Simulation summary

The (010) surface of Rb2Au2SeTe (Amm2) (3.5 Å film) was studied in HSEsol (remark: doubtful: the cells may differ in a second way, such as a distortion that only some of them made, so their differences needn't come from the stated change), where its electron affinity equals 2.35 eV.
Within r²SCAN, the Ba1 O3 Pd1(100) surface (C2/m) (19.5 Å thick layer) is found to have an electron affinity of 2.26 eV.
the rhombohedral ScCuO<sub>2</sub>(11-20) surface (9.6 Å thick layer) was studied in HSE, where its electron affinity equals 1.44 eV.
Within BEEF-vdW, the Ba1 Cl6 In1 Li1(11-20) surface (P312) (13.1 Å thick layer) is found to have an electron affinity of 4.39 eV.
the Bi3 In1 S6(010) surface (P2<sub>1</sub>/m) (6.0 Å thick layer) was studied in GGA-PBEsol, where its electron affinity equals 4.35 eV.
the Cd3 Hg2 Se5(11-20) surface (R3m) (8.6 Å thick layer) was studied in HSEsol, where its electron affinity equals 4.39 eV.
A nanosheet of Pt2 S2 Se4 Sn1 (C2/m) (2 monolayers) was studied in r2SCAN+D3(BJ), where its electron affinity equals 4.74 eV.
the Cd2 Hg1 Mg2 S5(010) surface (Cm) (4.1 Å thick layer) was studied in HISS, where its electron affinity equals 3.36 eV.
Within LDA, the Pd1 Sr1 Te3 Zr1(010) surface (P2<sub>1</sub>/m) (8.2 Å thick layer) is found to have an electron affinity of 4.04 eV.
Within HSEsol, the Al1 N1 O1 Zn1(100) surface (Pca2<sub>1</sub>) (5.5 Å thick layer) is found to have an electron affinity of 2.86 eV.
Within HSE, the As1 Au1 Ca1(11-20) surface (P6<sub>3</sub>mc) (11.0 Å thick layer) is found to have an electron affinity of 3.11 eV.
A (010)-cut slab of O5 Sr2 Zn3 (thickness t ≈ 8 Å (ordered-cell indices), Hg substitution at the outermost Zn sites) was studied in sX-LDA, where its electron affinity equals 3.53 eV.